{"formula": "PbSiGe2", "sg": "Pmm2, No. 25", "case": "under uniaxial strain of +0.8% in the [100] direction", "xc": "GGA-PBEsol", "DOS within ~0.2 eV of EF [states/eV per atom]": 0.075, "elastic strain energy [meV/atom]": 0.417, "uniaxial stress (+ tensile, − compressive) [GPa]": 0.655}
{"formula": "Cu6AlGe", "sg": "Pmm2, No. 25", "case": "biaxial ε∥ = -1%, (100) plane", "xc": "r2SCAN meta-GGA", "DOS within ~0.2 eV of EF [states/eV per atom]": 0.264, "elastic strain energy [meV/atom]": 2.141, "average in-plane stress (tensile positive) [GPa]": -2.923}
{"formula": "Mo2GaC MAX phase", "sg": "P63/mmc, No. 194", "xc": "revTPSS", "DOS within ~0.2 eV of EF [states/eV per atom]": 0.551}
{"formula": "MnNiP", "sg": "P-62m, No. 189", "xc": "WC", "DOS within ~0.2 eV of EF [states/eV per atom]": 0.640, "spin polarization ratio near the Fermi energy [%]": -59.31, "maximum spin magnetic moment on a single atom [Bohr magnetons]": 2.372}